Calculated properties

| crystal | symmetry | functional | real permittivity ε′ at 633 nm | ε″(633 nm) |
|---|---|---|---|---|
| Sc4ZrN5 | Immm | r²SCAN | 3.0 | 0.49 |
| VFeB4 | P6/mmm, no. 191 | r²SCAN | -5.3 | 31 |
| Mn2Co2NiRhAl2 | P-4m2, no. 115 | r²SCAN | 11 | 22 |
| Sc3RuZn8 | R3m | r²SCAN | -0.02 | 21 |
| Ba2Mg4AuGe3 | P-4m2, no. 115 | r²SCAN | 3.6 | 11 |
| A-site-ordered BaNdMn2O6 | - | r2SCAN+U | 1.2 | 3.6 |
| La4Ir2Br | R-3m | r2SCAN+rVV10 | -1.0 | 6.9 |
| CaLaGa2 | Fm-3m, no. 225 | r²SCAN | 1.5 | 30 |
| BaAg2ScSe4 | I222, no. 23 | r2SCAN+rVV10 | 4.1 | 2.1 |
| Hf2Zn2C | R-3m | r²SCAN | -12 | 31 |
| ScCrAl5 | P4/mmm | r²SCAN | -5.3 | 26 |
| HfZrCSb | P-3m1, no. 164 | r²SCAN | -5.2 | 19 |
| Sr4PtAsO | I4mm, no. 107 | r2SCAN+rVV10 | 11 | 5.8 |
| PtAg2Zn5 | I4/mmm, no. 139 | r²SCAN | -12 | 12 |
| Pd5Ag4Au | P4/mmm | r²SCAN | -6.3 | 14 |
| YZr7 | Fm-3m, no. 225 | r²SCAN | -5.2 | 17 |